Computed values

When C trapped at a vacancy of Ni in NiSi (Pnma) (C next to 4 Si and 1 Ni) is calculated with DFT-r2SCAN, the smallest ħω of the three localized C modes in a rigid host lattice is 64 meV, the intermediate ħω of the three localized C modes in a rigid host lattice is 82 meV and the highest vibrational mode energy ħω of C (host atoms fixed) is 83 meV. When C hopping between interstitial positions in ZrB2 (zirconium diboride) (P6/mmm, #191) (C kick-out mechanism replacing B, rate-limiting saddle for three-dimensional diffusion, C with 2 B and 2 Zr neighbours) is calculated with DFT-r2SCAN, the lower vibrational energy ħω of C perpendicular to the migration path (host atoms fixed) is 77 meV and the higher vibrational energy ħω of C perpendicular to the migration path (host atoms fixed) is 115 meV.